We ran RPBE-D3//r2SCAN+rVV10 on trimethyl(pyrrolidino)silane adsorbed on hydroxylated α-Al2O3(0001), with 15.3 bridging OH per nm² (molecular adsorption, coverage 0.73 nm⁻²) (remark: not checked against measurements) and found that its E_slab+ads − E_slab − E_ads,free is -0.95 eV.